PBE+D3(BJ) gives a Fe(Mo) center (site 2 of 2) in monoclinic WMo2S6 (Cm) (1/6 substitution) a lattice constant a of 12.10 Å, a lattice constant b of 3.147 Å, a lattice constant c of 9.408 Å, a mean distance from the doped site to its 6 nearest neighbours of 2.292 Å and a change in volume per atom of -0.671 %.